When sulfur on the oxygen site (S_O) in Al2Ca6O (space group C2/m, no. 12) (1 in 4) is calculated with PBEsol, the ΔE_sub is 2.60 eV.
When antimony on the phosphorus site (Sb_P) (site 2 of 2) in Al3AsNP (space group P1, no. 1) (1 in 8) is calculated with TM (remark: doubtful: it includes the strain energy of another functional's geometry), the ΔE_sub is 2.08 eV.
When sulfur on the tellurium site (S_Te) (next to 6 Sn) in PbSeSnTe (space group R-3m, no. 166) (1 in 8) is calculated with r²SCAN (remark: doubtful: the cells may differ in a second way, such as a distortion that only some of them made, so their differences needn't come from the stated change), the ΔE_sub is -0.27 eV.
We ran PET-OMat-S+D3(BJ) (machine-learned potential) on tellurium on the selenium site (Te_Se) (site 3 of 7) in SSe7Sn3Ti (space group Pm, no. 6) (1 in 14) and found that its ΔE_sub is 0.53 eV.
When tellurium on the selenium site (Te_Se) (next to 1 Sn and 2 Ta) in Se8Sn2TaV (space group P2/m, no. 10) (1 in 16) is calculated with rVV10, the ΔE_sub is 0.41 eV.
We ran r²SCAN on Bi substituting for Pb in CsPbBr3 (space group R-3c) (1 in 6) and found that its ΔE_sub is 2.23 eV.
We ran r2SCAN+D3(BJ)-ATM on boron on the nitrogen site (B_N) (next to 2 Nb and 4 Ti) in C2N3Nb2Ti3 (space group I4/mmm, no. 139) (1 in 15) and found that its ΔE_sub is 1.77 eV.
When mercury on the aluminum site (Hg_Al) (4-fold site) in Al5Ba4CaIn (space group P-6m2, no. 187) (1 in 20) is calculated with MACE-MPA-0 (machine-learned potential), the ΔE_sub is -0.04 eV.
We ran r2SCAN+SOC on ruthenium on the rhodium site (Ru_Rh) in CuRh2Si (space group Fm-3m, no. 225) (1 in 16) (remark: doubtful: it includes the strain energy of another functional's geometry) and found that its ΔE_sub is 0.71 eV.
We ran r²SCAN on zinc on the gallium site (Zn_Ga) in GaIrO6Sr (space group P312, no. 149) (1 in 6) and found that its ΔE_sub is 2.45 eV.
When Al substituting for Ge in V7Ge (space group Pm-3) (1 in 4) is calculated with vdW-DF2 (remark: doubtful: it includes the strain energy of another functional's geometry), the ΔE_sub is -0.07 eV.
When Bi substituting for Nb in La3NbO7 (space group Cmcm) (1 in 4) is calculated with r2SCAN+D3(BJ) (remark: doubtful: it includes the strain energy of another functional's geometry), the ΔE_sub is 7.16 eV.
When nickel on the zinc site (Ni_Zn) (site 1 of 4) in AgIr2Zn9 (space group P4/mmm, no. 123) (1 in 36) is calculated with r2SCAN+rVV10 (remark: doubtful: it includes the strain energy of another functional's geometry), the ΔE_sub is -0.21 eV.
We ran PBEsol on zinc on the cobalt site (Zn_Co) in Co4NbSc (space group F-43m, no. 216) (1 in 16) and found that its ΔE_sub is 0.26 eV.
When Pt substituting for Pd in Pd2In3 (space group P-3m1) (1 in 12) is calculated with HSE06, the ΔE_sub is -0.02 eV.
When Zr substituting for Nb in Nb2Ga3Al3 (space group P-4m2) (1 in 8) is calculated with LDA (remark: doubtful: it includes the strain energy of another functional's geometry), the ΔE_sub is -0.39 eV.